First-principles data

At the hybrid DFT (HSE06) level, interstitial H at the interfaces of Si3N4 on both polar surfaces of GaN (a-Si3N4 on Ga-face GaN(0001), interface 1, 1.0 Å into the a-Si3N4, 1 N neighbours for q = +1, 1 Si for q = -1) (remark: one site in one model; shallow levels aren't counted; the defect moves or rebonds away from this site) shows a thermodynamically stable charge state for EF at the GaN valence band maximum of 1 e and a q(EF = E_CBM), GaN of -1 e.

At the TASK level, the oxygen vacancy with an added hydrogen atom near the interface of SiO2 deposited on the polar faces of GaN (interface 2, GaN (000-1) (N face)/amorphous SiO2, d = 1.4 Å into the SiO2) (remark: one site in one model; shallow levels aren't counted; the passivant doesn't stay bonded at the defect; a nearby site is lower; a lower state of another sort isn't counted; includes a wider rearrangement of the stack) shows a thermodynamically stable charge state for EF at the GaN valence band maximum of 3 e and a q(EF = E_CBM), GaN of 1 e.

According to HISS, C on Ga's site with added H near the interface of Al2O3 on GaN(0001) (Ga-face GaN(0001)/Al2O3, interface no. 1, 5.9 Å on the GaN side) (remark: one site in one model; shallow levels aren't counted; the passivant doesn't stay bonded at the defect) has a thermodynamically stable charge state for EF at the GaN valence band maximum of 2 e and a q(EF = E_CBM), GaN of 0.00 e.

At the hybrid DFT (HSE06) level, a V_N–F complex near the Al2SiO5/GaN(0001) interface (N-face GaN(000-1)/Al2SiO5, interface no. 2, 0.8 Å on the GaN side) (remark: one site in one model; shallow levels aren't counted; includes a wider rearrangement of the stack; its depth differs with its charge) shows a thermodynamically stable charge state for EF at the GaN valence band maximum of 2 e and a q(EF = E_CBM), GaN of 0.00 e.